Simulation summary

adsorbate-free Si(001)-(2x1), band of the bend of SiH bonded to three Si (2 modes per cell) at the reacting site after the step SiH3CH3(g) → SiH2CH3* + H* (at neighbouring atoms of two dimers in one row (bare Si and bare Ge)), in-plane cell area of 2.4 nm² by rev-vdW-DF2 (remark: not checked against measurements; the product may have lower forms) => infrared intensity per cell for polarization perpendicular to the surface 0.1 km/mol
OH-terminated amorphous SiO2 (4.1 OH nm⁻²), band of the Si-H stretch of SiH3 bonded to O (the lower in wavenumber of 2 such; one mode per cell) at the reacting site after the step O-H* + SiH3(NiPr2) → O-SiH3* + HNiPr2, in-plane cell area of 1.5 nm² by DFT-PBEsol (remark: not checked against measurements; one small patch, and a learned potential made the glass; the product may have lower forms; rough, from few k-points) => IR intensity per cell summed over both in-plane directions 480 km/mol